First-principles data

At the PBE0-D3(BJ) level, gaseous Ta((CH3)3CN)(N(CH3)2)3 shows a shortest Ta-N distance (centre to ligand) of 1.770 Å, a longest Ta-N distance (centre to ligand) of 1.994 Å, an intrinsic atomic orbital charge on the central Ta of 1.39 e and a Bader charge on the central Ta of 2.56 e.
At the ωB97X-D3(BJ) level, gaseous Ta(NtBu)(NEt2)2 (name: (tert-butylimido)bis(diethylamido)tantalum) shows a shortest Ta-N distance (center to ligand) of 1.774 Å, a longest Ta-N distance (center to ligand) of 2.004 Å, a smallest N-Ta-N angle of 112 degrees and a largest N-Ta-N angle of 127 degrees.
According to ωB97X-D3(BJ), gaseous Ta(NtBu)(NEt2)⁺ (doublet, rearranged, cation of: (tert-butylimido)(diethylamido)tantalum) has a shortest Ta-N distance of 1.730 Å.
At the ωB97X-D3(BJ) level, gaseous Ta(NtBu)(NEtMe)⁻ (doublet, anion of: (tert-butylimido)(ethylmethylamido)tantalum) shows a shortest Ta-N distance (center to ligand) of 1.801 Å, a longest Ta-N distance (center to ligand) of 2.060 Å and a N-Ta-N angle of 135 degrees.